First-principles data

compound, symmetry, system, functional, remark, result
Hf1 In6 Mg2 Zr3, I4mm, at a pressure of 1.5 GPa, TM, -, volume 21.1 Å³/atom
NaBeBi, P63/mmc, -, BEEF-vdW, -, mean electron effective mass 0.09 m_e
TiZrSnSe6, R3, -, HSE06 hybrid DFT, doubtful: it includes the strain energy of another functional's geometry, formation energy -1.01 eV/atom
Mg1 S1 Se7 Zn7, P3m1, -, GGA-PBEsol, -, bulk modulus 63 GPa
Al1 Br5 H2, P1, -, rVV10, -, lowest optical phonon at the zone centre (negative if imaginary) 35.00 cm⁻¹
C2 Nb2 Ti1, Immm, -, MS1, -, density of states within about 0.2 eV of the Fermi level 0.445 states/eV per atom
TiNb2Ru3, P4/mmm, -, PET-OMAD-S (machine-learned potential), -, shear modulus (Hill average) 67.59 GPa; Young's modulus (Hill average) 184.7 GPa; elastic constant C11 329.0 GPa; elastic constant C12 152.2 GPa; elastic constant C13 201.8 GPa; elastic constant C33 305.6 GPa
Ruddlesden-Popper Ba2SnO4, I4/mmm, +1.6% biaxial strain in the (001) plane, WC, -, theoretical smallest direct gap 3.003 eV
Ge1 Li2 Pb1 S4, I-42m, -, r2SCAN meta-GGA, -, formation energy -0.98 eV/atom
KNaCu2Se2, P-3m1, -2% biaxial strain in the (0001) plane, HSE06 hybrid DFT, -, strain normal to the (0001) plane 1.380 %
nitrogen monosulfide, P21/c, at a pressure of 3 GPa, PET-OMat-S+D3(BJ) (machine-learned potential), without LO-TO splitting, highest zone-center phonon frequency 965 cm-1
Bi1 O1 Se1, I4/mmm, +2% uniaxial deformation along [001], r2SCAN0, -, theoretical band gap 2.04 eV
H2 Rb1 Si1, C2, "under biaxial strain of +2% in the (100) plane, other dimensions fixed", GGA-PBEsol, -, lowest optical phonon at the zone centre (negative if imaginary) 53.39 cm⁻¹; mean electronic relative permittivity 3.475; long-wavelength refractive index (mean over directions) 1.864
CsIrTe2, P63/mmc, -, optB88-vdW, -, mean electron effective mass 0.23 m_e
H5 K1 Na2 Zn1, Immm, "under biaxial strain of -1.5% in the (001) plane, other dimensions fixed", HSE06 hybrid DFT, -, theoretical band gap 1.92 eV
Ag1 S1 Tl1, P4/nmm, -, DFT-LDA, doubtful: the gap is so narrow that the bands may be inverted, hole mass (harmonic mean over directions) 0.567 m_e